DFT results

According to r2SCAN with HSE06 band edges, Ti3Au on diamond(001) (remark: this method failed its lab check) has a Φ_Bn of 3.93 eV and a Φ_Bp of 1.37 eV.
At the r2SCAN+rVV10 with HSE06 band edges level, a hexagonal Mo2GaC(10-10)/hexagonal ScAl3C3(0001) Schottky contact (remark: this method failed a lab check: a barrier's change between two metals on one substrate) shows a Φ_Bn of 0.81 eV and a Φ_Bp of -0.08 eV.
At the r2SCAN+rVV10 with HSE06 band edges level, P-31m Ta2N(10-10) on P21/m ZrSe3(001) (remark: this method failed a lab check: a barrier's change between two metals on one substrate) shows a Φ_Bn of 0.06 eV and a Φ_Bp of 0.88 eV.
According to r2SCAN+rVV10 with HSE06 band edges, Ta(110) on top of Zr-terminated CaZrO3(010) has a Φ_Bn of 1.46 eV.
At the r2SCAN+rVV10 with HSE06 band edges level, a face-centered cubic Au(100)/cubic InSb(100) Schottky contact (remark: this method failed a lab check: a barrier's change between two metals on one substrate) shows a Φ_Bn of 0.02 eV and a Φ_Bp of 0.07 eV. In the lab, Au on InSb shows a Schottky barrier for electrons of 0.17 eV and a Schottky barrier for holes of 0 eV (interface Fermi level relative to valence band maximum).
According to r2SCAN with hybrid band edges, InGaAs2 covered by Y0.7Si0.3ON0.43 (remark: a learned potential made the glass; this method failed its lab check) has a CBM of the insulator relative to the semiconductor of 2.56 eV and a VBM of the semiconductor relative to the insulator of 1.503 eV.
At the r2SCAN with HSE06 band edges level, VNi2 on CdSe(0001) (remark: this method failed its lab check) shows a Φ_Bn of -0.10 eV and a Φ_Bp of 1.51 eV.
At the r2SCAN with HSE06 band edges level, the Ti2N/Si(110) interface (remark: this method failed its lab check) shows a Φ_Bn of 0.48 eV and a Φ_Bp of 0.64 eV.
According to r2SCAN with HSE06 band edges, the Mo2B/6H-SiC(0001) interface (remark: this method failed its lab check) has a Φ_Bn of 0.89 eV and a Φ_Bp of 2.02 eV.
At the r2SCAN+rVV10 with HSE06 band edges level, P-6m2 TaN(10-10) on R-3 In6WO12(11-20) (remark: this method failed a lab check: a barrier's change between two metals on one substrate) shows a Φ_Bn of 0.64 eV and a Φ_Bp of 3.08 eV.
According to r2SCAN with HSE06 band edges, the Au/GaP(001) interface (remark: this method failed a lab check: a barrier's change between two contacts on one III–V crystal; this method failed a lab check: a barrier's change between two nitrides or other such compounds on Si or Ge) has a Φ_Bn of 1.35 eV and a Φ_Bp of 0.88 eV. When Au on GaP is measured, the Schottky barrier for electrons is 1.34 eV (n-type, differential capacitance) and the Schottky barrier for holes is 0.72 eV (p-type, internal photoemission).
At the r2SCAN+rVV10 with HSE06 band edges level, I4/mcm Zr2Si(211) on R-3m KNdTe2(10-14) (remark: this method failed a lab check: a barrier's change between two metals on one substrate; 4f levels left out) shows a Φ_Bn of 0.25 eV and a Φ_Bp of 1.34 eV.